First-principles data

At the r²SCAN+rVV10 level, Ag6/Cu(100) (lowest-energy 3D or upright configuration) shows a minimum intra-cluster Ag-Ag bond length of 2.71 angstrom, a shortest distance to a surface Cu atom of 2.53 angstrom, a Σq_Bader over the cluster atoms of -0.27 e, a cluster net spin magnetic moment from Hirshfeld analysis of 0.0 μB and a cluster adhesion energy referenced to the unrelaxed gas-phase cluster in its supported shape (positive means bound) of 9.53 eV.
According to r²SCAN+rVV10, 4-atom Ag nanocluster on adsorbate-free beta-Si3N4(0001) (lowest-energy 3D or upright configuration) (remark: the surface is metastable, as it has a lower form) has a minimum intra-cluster Ag-Ag bond length of 2.72 angstrom, a shortest distance to a surface N atom of 2.15 angstrom, a Σq_Bader over the cluster atoms of 0.52 e, a cluster net spin magnetic moment from Hirshfeld analysis of 0.6 μB and a cluster adhesion energy referenced to the unrelaxed gas-phase cluster in its supported shape (positive means bound) of 6.47 eV.
According to r²SCAN+rVV10, Ag5/Pt(111) (lowest-energy flat-lying configuration) (remark: the program warned about an electronic state) has a minimum intra-cluster Ag-Ag bond length of 2.82 angstrom, a shortest distance to a surface Pt atom of 2.72 angstrom, a Σq_Bader over the cluster atoms of 0.91 e, a cluster net spin magnetic moment from Hirshfeld analysis of 0.0 μB and a cluster adhesion energy referenced to the unrelaxed gas-phase cluster in its supported shape (positive means bound) of 9.33 eV.
At the r²SCAN+rVV10 level, Ag5 supported on H-capped Si(111), with a single H atom per top-layer Si atom (lowest-energy 3D or upright configuration) shows a minimum intra-cluster Ag-Ag bond length of 2.66 angstrom, a shortest distance to a surface H atom of 1.89 angstrom, a Σq_Bader over the cluster atoms of 0.12 e, a cluster net spin magnetic moment from Hirshfeld analysis of 0.6 μB and a cluster adhesion energy referenced to the unrelaxed gas-phase cluster in its supported shape (positive means bound) of 1.46 eV.
According to r²SCAN+rVV10, Ag_2 cluster on the clean NiAl(110) surface (lowest-energy flat-lying configuration) has a minimum intra-cluster Ag-Ag bond length of 2.89 angstrom, a shortest distance to a surface Ni atom of 2.55 angstrom, a Σq_Bader over the cluster atoms of -0.40 e, a cluster net spin magnetic moment from Hirshfeld analysis of 0.0 μB and a cluster adhesion energy referenced to the unrelaxed gas-phase cluster in its supported shape (positive means bound) of 4.30 eV.
According to r²SCAN+rVV10, a 3-atom Ag cluster on a free monolayer of MoS2, with one top S in 16 missing (lowest heaped or upright form) has a minimum intra-cluster Ag-Ag bond length of 2.60 angstrom, a shortest distance to a surface S atom of 2.49 angstrom, a Σq_Bader over the cluster atoms of 0.27 e, a cluster net spin magnetic moment from Hirshfeld analysis of 0.1 μB and a cluster adhesion energy referenced to the unrelaxed gas-phase cluster in its supported shape (positive means bound) of 3.70 eV.
According to r²SCAN+rVV10, a 5-atom Ag cluster on TiN(111), with a full layer of F in the places of the next N (lowest heaped or upright form) (remark: an idealized termination) has a minimum intra-cluster Ag-Ag bond length of 2.64 angstrom, a shortest distance to a surface F atom of 2.59 angstrom, a Σq_Bader over the cluster atoms of 0.40 e, a cluster net spin magnetic moment from Hirshfeld analysis of 0.7 μB and a cluster adhesion energy referenced to the unrelaxed gas-phase cluster in its supported shape (positive means bound) of 0.75 eV.
At the r²SCAN+rVV10 level, Ag_6 on single-layer WS2 (lowest-energy 3D or upright configuration) shows a minimum intra-cluster Ag-Ag bond length of 2.69 angstrom, a shortest distance to a surface S atom of 2.60 angstrom, a Σq_Bader over the cluster atoms of 0.42 e, a cluster net spin magnetic moment from Hirshfeld analysis of 0.0 μB and a cluster adhesion energy referenced to the unrelaxed gas-phase cluster in its supported shape (positive means bound) of 2.25 eV.
According to DFT-PBEsol, Ag_5/θ-TaN(0001)-Ta (clean surface, Ta-terminated) (lowest-energy flat-lying configuration) has a minimum intra-cluster Ag-Ag bond length of 2.90 angstrom, a shortest distance to a surface Ta atom of 2.76 angstrom, a Σq_Bader over the cluster atoms of -1.80 e, a cluster net spin magnetic moment from Hirshfeld analysis of 0.0 μB and a cluster adhesion energy referenced to the unrelaxed gas-phase cluster in its supported shape (positive means bound) of 10.76 eV.
At the r²SCAN+rVV10 level, Ag5/Mo(110) (lowest-energy flat-lying configuration) shows a minimum intra-cluster Ag-Ag bond length of 2.83 angstrom, a shortest distance to a surface Mo atom of 2.72 angstrom, a Σq_Bader over the cluster atoms of -1.08 e, a cluster net spin magnetic moment from Hirshfeld analysis of 0.0 μB and a cluster adhesion energy referenced to the unrelaxed gas-phase cluster in its supported shape (positive means bound) of 9.80 eV.
According to r²SCAN+rVV10, graphene-supported Ag_5 cluster (lowest-energy flat-lying configuration) (remark: the program warned about an electronic state) has a minimum intra-cluster Ag-Ag bond length of 2.66 angstrom, a shortest distance to a surface C atom of 3.24 angstrom, a Σq_Bader over the cluster atoms of 0.08 e, a cluster net spin magnetic moment from Hirshfeld analysis of 0.8 μB and a cluster adhesion energy referenced to the unrelaxed gas-phase cluster in its supported shape (positive means bound) of 0.92 eV.
At the r²SCAN+rVV10 level, adsorbed Ag cluster of size n = 2 on Ag(111) (lowest-energy flat-lying configuration) shows a minimum intra-cluster Ag-Ag bond length of 2.77 angstrom, a shortest distance to a surface Ag atom of 2.73 angstrom, a Σq_Bader over the cluster atoms of 0.01 e, a cluster net spin magnetic moment from Hirshfeld analysis of 0.0 μB and a cluster adhesion energy referenced to the unrelaxed gas-phase cluster in its supported shape (positive means bound) of 3.32 eV.